DFT results

HSE06 hybrid DFT gives the (110) surface of Ni5Si2 (space group Cccm) (10.0 Å film) a calculated band gap Eg of 0.00 eV.
DFT (PBEsol) predicts that orthorhombic V₃Mo₂Ru (space group Cmmm) (remark: without LO-TO splitting) has a top zone-centre optical mode of 328 cm⁻¹.
r2SCAN meta-GGA predicts that the (110) surface of Ca2Mg3Y (space group P4/mmm) (8.1 Å film) has an E_surf of 0.76 J/m².
r2SCAN meta-GGA predicts that a neutral Cu interstitial (Cuᵢ) in orthorhombic SrCu₃O₄ (space group Cmmm) (32-atom host supercell) (remark: doubtful: the moment doesn't fit the electron count, so bands are partly filled on this k-mesh) has a calculated widest gap in the density of states around EF of 0.295 eV and a calculated energy separation between the highest filled and lowest empty states of 0.000 eV.
HSEsol predicts that the (11-20) surface of MgYRh4Sb2 (space group R-3m) (11.1 Å film) (remark: doubtful: it includes the strain energy of another functional's geometry) has an E_surf of 1.36 J/m².
r2SCAN meta-GGA gives the (112̄0) face of trigonal RuAgCu₂ (space group P3m1) (5.3 Å thin film) a net magnetization of 0.10 μ_B/atom.
HISS gives the (100) face of tetragonal Na₅HCl₄ (space group I4/mmm) (3.9 Å thin film) a calculated smallest direct gap of 5.493 eV.
HSE06 hybrid DFT gives monoclinic Y₃ScAl₂N₆ (space group C2/m) an average distance between Sc and its 6 nearest neighbours of 2.302 Å and an average distance between Y and its 6 nearest neighbours of 2.361 Å.
r2SCAN meta-GGA gives the (11-20) surface of RbKCd2As2 (space group P-3m1) (11.3 Å film) a calculated smallest direct gap of 0.795 eV.
HSE06 hybrid DFT gives cubic Hf3N4 (space group I-43d) a calculated widest gap in the density of states around EF of 1.926 eV and a calculated energy separation between the highest filled and lowest empty states of 1.926 eV. In experiments on it, the band gap is 1.8 eV (cubic Th3P4 type, nearly direct; spectroscopy combined with theory, soft X-ray spectroscopy).
MACE-MPA-0 (machine-learned potential) predicts that the (010) face of orthorhombic NbRhNi (space group Amm2) (7.2 Å thin film) has an E_surf of 2.21 J/m².
DFT (PBEsol) gives the (112̄0) face of hexagonal Mg₄Rh₂SnGe (space group P6̄m2) (11.0 Å thin film) a mean density of states in a window of roughly ±0.2 eV centred on EF of 0.466 states/eV per atom.
HSE06 hybrid DFT gives monoclinic SrCaScAgTe₄ (space group P2/m) a formation enthalpy of -1.36 eV atom⁻¹.
HISS gives the (110) face of monoclinic Sr₂Mn₂SnO₈ (space group C2/m) (10.4 Å thin film) a conduction band minimum below the vacuum level of 3.09 eV.
r2SCAN meta-GGA predicts that a neutral Nb-on-Cr antisite in Nb2Cr (space group I4/mmm) (27-atom cell) has a mean density of states in a window of roughly ±0.4 eV centred on EF of 1.072 states/eV per atom.
vdW-DF3-opt1 predicts that the (100) face of monoclinic Ta₄Mo₃ (space group C2/m) (5.1 Å thin film) (remark: doubtful: it includes the strain energy of another functional's geometry) has an E_surf of 3.17 J/m².
rVV10 predicts that a P atom occupying a Se lattice site (P(Se)) in triclinic HfSnS₃Se (space group P1̄) (1 of 4 replaced) has a substitution energy of 1.91 eV.
vdW-DF3-opt1 gives the (010) face of orthorhombic La₂RhSn₄ (space group Amm2) (11.5 Å thin film) (remark: doubtful: it includes the strain energy of another functional's geometry) an E_surf of 1.21 J/m².
r2SCAN meta-GGA gives the (010) face of orthorhombic Ta₃W₂Mo (space group Cmmm) (6.8 Å thin film) an E_surf of 3.09 J/m².
HSE06 hybrid DFT gives a neutral O vacancy (next to 1 Cd) in Ba2CdZnO2S2 (space group P3m1) (32-atom cell) a largest displacement of a host atom of 0.425 Å.
r2SCAN meta-GGA gives tetragonal LaPd₉In₂ (space group P4/mmm) an a-axis lattice constant of 4.098 Å and a lattice parameter c of 12.05 Å.
HSE06 hybrid DFT predicts that the (100) face of tetragonal La₂YSb₂ (space group P4/mbm) (12.5 Å thin film) has a calculated band gap Eg of 0.00 eV.
r2SCAN meta-GGA predicts that orthorhombic SrGaSb (space group Pnma) has a mean density of states in a window of roughly ±0.4 eV centred on EF of 0.135 states/eV per atom.
rVV10 predicts that D0c Pt₃Al has a mean density of states in a window of roughly ±0.4 eV centred on EF of 0.510 states/eV per atom.